* ordered Sn0.5Ge0.5O2 (Cmmm, #65): LDA lowest Γ-point phonon frequency excluding acoustic modes (imaginary reported as negative) 127.5 cm⁻¹